DFT results

Compound; Case; Method; Remark; Substitutional formation energy E_form (Rh supplied by solid rhodium, Ti removed to solid titanium) [eV]; E_seg (vs. equivalent site 4.5 Å deep, negative when this site is preferred) [eV]
Si-terminated C49-TiSi2(021) with one Ti atom 1.3 Å below the surface replaced by Rh; lattice constants in the order a < c < b; RPBE on rescaled rev-vdW-DF2 geometries; "the same calculation in rev-vdW-DF2 missed its lab check on pure metals; the real surface would probably be partly covered by its own adatoms"; 0.90; -0.68